orthorhombic TlSc2IO8 (Cmmm); r²SCAN shifted to the HSE06 gap; n (E ∥ a, λ = 589 nm): 2.14; refractive index at 589 nm for light polarized along b: 1.97; refractive index for 589 nm light polarised parallel to the c-axis: 2.11
orthorhombic RbCeMnO4 (Imma); r²SCAN+U shifted to the HSE06 gap; n (E ∥ a, λ = 589 nm): 2.04; refractive index at 589 nm for light polarized along b: 2.11; refractive index for 589 nm light polarised parallel to the c-axis: 2.29